According to r2SCAN+rVV10, Cu(111) on B-ended TiB2(0001) (aluminium diboride structure) has an interfacial cleavage energy of 4.04 J/m2, an adhesion work (no more than twice the surface energy of the metal) of 3.71 J/m2, a contact angle θ of 0 deg and an equilibrium interface separation d_eq of 1.82 Å.
At the HSE06 + spin-orbit coupling level, an In0.0625Al0.625Ga0.3125P/AlxGa1−xP (x = 0.5625) heterostructure, (001) orientation, at the in-plane lattice constant of GaAs0.125P0.875 shows a CBO (second layer − the first layer) of 0.035 eV, a VBO (first layer − the second layer) of -0.014 eV, a computed E_g(first layer) of 2.195 eV and a computed E_g(second layer) of 2.216 eV.